DFT results

| formula | space group | system | functional | remark | result |
|---|---|---|---|---|---|
| Ti2Cu3 | I4/mmm | - | r2SCAN meta-GGA | - | density of states within about 0.2 eV of the Fermi level 0.537 states/eV per atom; spin polarisation near the Fermi level -18.57 %; largest spin moment on one atom 0.518 μB |
| 1T'-tantalum ditelluride | C2/m | under biaxial strain of +1.5% in the (100) plane | r2SCAN+D3(BJ) | - | density of states within about 0.2 eV of the Fermi level 0.375 states/eV per atom; energy relative to the unstrained cell 2.433 meV/atom; mean in-plane stress, positive in tension 0.945 GPa |
| Sc4IrAg2Zn | R-3m | at 4 GPa | OFR2 | - | density of states within about 0.2 eV of the Fermi level 0.652 states/eV per atom |
| Pt$_{2}$GeSi | P4/nmm | cell parameters taken from Ni$_{2}$GeSi | mBEEF | - | density of states within about 0.2 eV of the Fermi level 0.098 states/eV per atom |
| TaPt$_{2}$Pd | Pmmn | under biaxial strain of +1.6% in the (001) plane | r2SCAN+rVV10 | - | density of states within about 0.2 eV of the Fermi level 0.430 states/eV per atom |
| Ta$_{4}$AlW$_{5}$ | P4/mmm | under biaxial strain of +1.2% in the (100) plane | GGA-PBEsol | - | density of states within about 0.2 eV of the Fermi level 0.758 states/eV per atom; energy relative to the unstrained cell 5.455 meV/atom; mean in-plane stress, positive in tension 4.273 GPa |
| Np$_{2}$Pt$_{2}$Sn | P4/mbm | - | PBEsol+SOC | - | density of states within about 0.2 eV of the Fermi level 2.385 states/eV per atom; largest spin moment on one atom 2.985 μB; largest orbital moment on one atom, in size 3.143 μB |
| TaFe$_{4}$Zn | F-43m | - | DFT-LDA | - | density of states within about 0.2 eV of the Fermi level 0.938 states/eV per atom; spin polarisation near the Fermi level -22.49 %; largest spin moment on one atom 1.248 μB |
| IrPt$_{4}$Al$_{5}$ | P4/mmm | cell parameters taken from IrCo$_{4}$Al$_{5}$ | GGA-PBEsol | - | density of states within about 0.2 eV of the Fermi level 0.314 states/eV per atom; elastic constant C11 464.9 GPa; elastic constant C12 441.6 GPa; elastic constant C13 475.6 GPa; elastic constant C33 450.6 GPa; elastic constant C44 202.7 GPa |
| Zn$_{4}$Cu$_{3}$ | I4/mmm | - | GGA-PBEsol | - | density of states within about 0.2 eV of the Fermi level 0.235 states/eV per atom |
| RhAg$_{2}$Cu$_{2}$Al$_{5}$ | Cm | - | GGA-PBEsol | - | density of states within about 0.2 eV of the Fermi level 0.277 states/eV per atom |
| TiPdHg$_{2}$ | P4/mmm | - | AM05 | not the ground state | density of states within about 0.2 eV of the Fermi level 1.068 states/eV per atom; spin polarisation near the Fermi level 25.83 %; largest spin moment on one atom 1.075 μB |
| MoCo$_{2}$Ni | I-4m2 | - | GGA-PBEsol | - | density of states within about 0.2 eV of the Fermi level 1.180 states/eV per atom; mean Fermi velocity 1.995 10⁵ m/s; spin polarisation near the Fermi level -40.26 %; largest spin moment on one atom 0.667 μB |
| PtNb2S4Se2 | C2/m | +1.2% biaxial strain in the (010) plane | r2SCAN+D3(BJ) | - | density of states within about 0.2 eV of the Fermi level 0.171 states/eV per atom; energy relative to the unstrained cell 2.194 meV/atom; mean in-plane stress, positive in tension 1.392 GPa |
| C15 ZrZn$_{2}$ | - | - | MS2 | - | density of states within about 0.2 eV of the Fermi level 1.254 states/eV per atom |
| AuSn$_{4}$InSb$_{4}$ | P2 | uniaxially strained by -1% along [001] | HSE06 hybrid DFT | doubtful | density of states within about 0.2 eV of the Fermi level 0.423 states/eV per atom |
| Ag9Li | Pmmm | on the lattice of Ag9Cu | HSE06 hybrid DFT | doubtful: the k-mesh, or the interpolation on it, may be too coarse | density of states within about 0.2 eV of the Fermi level 0.229 states/eV per atom |
| Hf$_{3}$NbRu$_{3}$Co | Amm2 | - | r2SCAN meta-GGA | - | density of states within about 0.2 eV of the Fermi level 0.351 states/eV per atom; spin polarisation near the Fermi level 33.96 %; largest spin moment on one atom 1.630 μB |
| Co$_{2}$Ag$_{2}$Rh$_{3}$ | Cm | - | HSE06 hybrid DFT | doubtful: the cell isn't fully relaxed | density of states within about 0.2 eV of the Fermi level 0.403 states/eV per atom; spin polarisation near the Fermi level -42.35 %; largest spin moment on one atom 2.326 μB |
| TiPt | R-3m | - | GGA-PBEsol | - | density of states within about 0.2 eV of the Fermi level 1.339 states/eV per atom; mean Fermi velocity 3.529 10⁵ m/s; energy relative to the Pmma structure 366.0 meV/atom |
| CoCuInSb | P2/m | - | HSE06 hybrid DFT | - | density of states within about 0.2 eV of the Fermi level 0.282 states/eV per atom |
| Fe$_{2}$CoPt | P-6m2 | - | DFT-LDA | - | density of states within about 0.2 eV of the Fermi level 1.203 states/eV per atom; mean Fermi velocity 2.402 10⁵ m/s; spin polarisation near the Fermi level -47.36 %; largest spin moment on one atom 2.551 μB |
| Ti8Pb | I4/mmm | - | SOGGA | doubtful: the average over energy may be far from the value at the Fermi level itself, and can even change the other way | density of states within about 0.2 eV of the Fermi level 1.296 states/eV per atom |
| CeCo3B2 | P6/mmm | +3% biaxial strain in the (0001) plane | r2SCAN meta-GGA | doubtful | density of states within about 0.2 eV of the Fermi level 0.684 states/eV per atom |